Compound & Space group & Theory & Remark & Pugh's ductility index (B/G) & Longitudinal elastic wave velocity (v$_{l}$) [km s⁻¹] & Transverse elastic wave velocity v$_{t}$ [km s⁻¹] & Average speed of sound [km s⁻¹] & T$_{D}$ [K] & Minimum lattice thermal conductivity [W m⁻¹ K⁻¹] \\
\hline
SrLaGa & Pnma & DFT (r2SCAN) & metallic, and in good metals electrons carry most of the heat & 1.92 & 3.24 & 1.80 & 2.00 & 186 & 0.37 \\
La2C2Te & C2/c & DFT (r2SCAN) & metallic, and in good metals electrons carry most of the heat & 2.40 & 4.17 & 2.16 & 2.42 & 250 & 0.57 \\
Sc$_{4}$PtAu$_{3}$ & Pmm2 & DFT (r2SCAN) & metallic, and in good metals electrons carry most of the heat & 5.75 & 3.67 & 1.38 & 1.57 & 173 & 0.49 \\
C$_{16}$H$_{10}$Br$_{2}$F$_{4}$N$_{6}$O$_{2}$ & P-1 & r2SCAN+rVV10 & - & 2.78 & 3.21 & 1.58 & 1.78 & 239 & 0.72 \\